First-principles data

At the HSE06 hybrid DFT level, C on Al's site next to F on O's site in alpha-Al2O3 (R-3c) (charge +1, spin 1/2, about C1 symmetry, nucleus: O with 1 C at 1.39 Å and 3 Al at 1.97 to 2.19 Å, 1.39 Å from the atom with the most spin) shows a Fermi contact hyperfine coupling a_iso of ¹⁷O of -14.7 MHz, an anisotropic part b of the ¹⁷O hyperfine interaction (A∥ = a_iso + 2b) of -13.9 MHz, a ¹⁷O CQ of -8.97 MHz, an electric field gradient asymmetry parameter of 0.23, a Voronoi spin population of the atom of 0.068 electrons and a s contribution to the site's PAW-sphere spin magnetisation of 0.002 electrons.

According to HSE06 hybrid DFT, Hf on Zr's site next to La on Zr's site in monoclinic ZrO2 (P21/c) (charge 0, spin 1/2, about C1 symmetry, nucleus: O with 1 O at 2.11 Å, 3 Zr at 2.21 to 2.25 Å and 1 Hf at 2.50 Å, 2.11 Å from the atom with the most spin) (remark: a lower, rearranged state exists) has a Fermi contact hyperfine coupling a_iso of ¹⁷O of -74.4 MHz, an anisotropic part b of the ¹⁷O hyperfine interaction (A∥ = a_iso + 2b) of -76.2 MHz, a ¹⁷O CQ of -7.48 MHz, an electric field gradient asymmetry parameter of 0.04, a Voronoi spin population of the atom of 0.471 electrons and a s contribution to the site's PAW-sphere spin magnetisation of 0.012 electrons.

At the r2SCAN on HSE06 geometries level, a pair made of scandium on the hafnium site and tungsten on the hafnium site (ScHf–WHf) in m-hafnium dioxide (charge 0, spin 1/2, about C1 symmetry, nucleus: O with 1 W at 1.90 Å, 1 Hf at 2.10 Å and 1 Sc at 2.26 Å, 1.9 Å from the atom with the most spin) (remark: in a test radical the isotropic part was over 25% off the all-electron value) shows a Fermi contact hyperfine coupling a_iso of ¹⁷O of -2.41 MHz and an anisotropic part b of the ¹⁷O hyperfine interaction (A∥ = a_iso + 2b) of -5.85 MHz.